Ba3Cu3Si2 (space group R-3m), neutral copper on the silicon site, relative to the pure elements, supercell of 32 atoms by r2SCAN+SOC (remark: doubtful: it includes the strain energy of another functional's geometry) => energy of formation 1.84 eV
Al2Ge2O7 (space group P21/m), neutral oxygen vacancy defect (site 5 of 5), relative to the pure elements, supercell of 44 atoms by r2SCAN+rVV10 => energy of formation 4.33 eV
In7GaTe3Se5 (space group P3m1), neutral In vacancy (site 1 of 7), 48-atom cell, from the pure elements by r2SCAN+D4 (remark: doubtful: it includes the strain energy of another functional's geometry) => energy of formation 3.22 eV
zinc diarsenide (space group I4122), neutral zinc vacancy defect, 24-site supercell, μ_As at the As-rich limit by LAK (remark: doubtful: it includes the strain energy of another functional's geometry) => energy of formation 1.85 eV
AuSbTe2 (space group Cmmm), neutral gold self-interstitial, relative to the pure elements, supercell of 32 atoms by PET-OMAD-S (machine-learned potential) => energy of formation 1.29 eV
Hf2AgCu (space group P4mm), neutral Hf vacancy (next to 4 Ag, 2 Cu and 8 Hf), 32-atom cell, from the pure elements by SevenNet-l3i5 (machine-learned potential) => energy of formation 2.13 eV
Cu11Sb3 (space group Pm), neutral Cu vacancy (site 4 of 11), 28-atom cell, Cu-rich by LDA (remark: doubtful: it includes the strain energy of another functional's geometry) => energy of formation 0.47 eV
La2Au4AgGe3 (space group P-4m2), neutral Au vacancy (site 3 of 3), 30-atom cell, from the pure elements by r2SCAN => energy of formation 0.42 eV
Hf3TiS2Se6 (space group P3m1), neutral Hf vacancy (site 1 of 3), 48-atom cell, from the pure elements by PBEsol (remark: doubtful: it includes the strain energy of another functional's geometry) => energy of formation 7.25 eV
CaMgSc4O8 (space group R3m), neutral oxygen vacancy defect (next to 1 Ca, 1 Mg and 2 Sc), relative to the pure elements, supercell of 28 atoms by PBEsol => energy of formation 6.52 eV
In4SbSe3 (space group I4/mmm), neutral selenium vacancy defect (site 1 of 2), relative to the pure elements, supercell of 32 atoms by WC (remark: doubtful: it includes the strain energy of another functional's geometry) => energy of formation 1.89 eV
KCd4As3 (space group R-3m), neutral K vacancy, 32-atom cell, from the pure elements by r2SCAN => energy of formation 2.42 eV
Ga4AlN4P (space group Imm2), neutral nitrogen on the phosphorus site, relative to the pure elements, supercell of 50 atoms by r2SCAN+D3(BJ)+SOC (remark: doubtful: it includes the strain energy of another functional's geometry) => energy of formation -1.82 eV
LaRh2PtB (space group P4/mmm), neutral platinum vacancy defect, relative to the pure elements, supercell of 30 atoms by r2SCAN => energy of formation 1.13 eV
Pt4S4Se3Te (space group P3m1), neutral interstitial hydrogen, relative to the pure elements, supercell of 36 atoms by r2SCAN (remark: doubtful: it includes the strain energy of another functional's geometry) => energy of formation 0.53 eV
Tl2Se2O5 (space group P1), neutral oxygen vacancy defect (site 2 of 5), relative to the pure elements, supercell of 27 atoms by HSE06 => energy of formation 1.86 eV
Pt2Cu (space group P3m1), neutral copper vacancy defect (next to 5 Cu and 7 Pt), 36-site supercell, μ_Pt at the Pt-rich limit by PET-MAD-S 1.6 (machine-learned potential) => energy of formation 0.87 eV
Sn4S3Se4Te (space group Pm), neutral tin vacancy defect (next to 4 S and 2 Se), relative to the pure elements, supercell of 24 atoms by rVV10 => energy of formation 3.00 eV
InGa3AsSb3 (space group Cm), neutral antimony vacancy defect (next to 5 Ga and 2 Sb), relative to the pure elements, supercell of 32 atoms by HSE06 (remark: doubtful: it includes the strain energy of another functional's geometry) => energy of formation 0.48 eV
MgZn4 (space group C2/m), neutral zinc on the magnesium site, 30-site supercell, μ_Zn at the Zn-rich limit by PET-OMAD-S (machine-learned potential) => energy of formation 0.09 eV
Tl2PbHfS4 (space group C2/c), neutral hafnium on the lead site, relative to the pure elements, supercell of 32 atoms by r2SCAN => energy of formation -0.37 eV
Sc2InN3 (space group P2/m), neutral indium vacancy defect, relative to the pure elements, supercell of 24 atoms by r2SCAN => energy of formation 5.30 eV
HfFeCo4 (space group F-43m), neutral interstitial hydrogen, relative to the pure elements, supercell of 24 atoms by PET-OMat-S (machine-learned potential) => energy of formation 0.12 eV
La2AgBi (space group P4/mmm), neutral lanthanum self-interstitial, relative to the pure elements, supercell of 32 atoms by LDA (remark: doubtful: it includes the strain energy of another functional's geometry) => energy of formation 1.18 eV
ErCuSi (space group P63/mmc), neutral silicon on the copper site, relative to the pure elements, supercell of 24 atoms by PET-OMat-S (machine-learned potential) => energy of formation -0.04 eV
MgIrZn (space group C2/m), neutral magnesium on the zinc site, relative to the pure elements, supercell of 36 atoms by PBEsol => energy of formation 0.47 eV
Ga2B3N5 (space group Cm), neutral gallium vacancy defect (site 2 of 2), relative to the pure elements, supercell of 30 atoms by rMS-RPBEl (remark: doubtful: it includes the strain energy of another functional's geometry) => energy of formation 4.31 eV
SrAg2GaSn (space group I4mm), neutral strontium vacancy defect, relative to the pure elements, supercell of 25 atoms by HSE06 (remark: doubtful: it includes the strain energy of another functional's geometry) => energy of formation 3.47 eV
Ba2LaRuO6 (space group P-1), neutral lanthanum on the barium site, relative to the pure elements, supercell of 30 atoms by HSE06 (remark: not the ground state; doubtful: it includes the strain energy of another functional's geometry) => energy of formation -1.09 eV
SrRhGe3 (space group I4mm), neutral strontium vacancy defect, relative to the pure elements, supercell of 25 atoms by LDA (remark: doubtful: it includes the strain energy of another functional's geometry) => energy of formation 4.38 eV
WPd2Ag (space group P4/mmm), neutral silver on the palladium site, relative to the pure elements, supercell of 32 atoms by PBEsol => energy of formation 0.93 eV
Hf2ZnC (space group R-3m), neutral hafnium vacancy defect, relative to the pure elements, supercell of 28 atoms by HSE06 (remark: doubtful: it includes the strain energy of another functional's geometry) => energy of formation 5.17 eV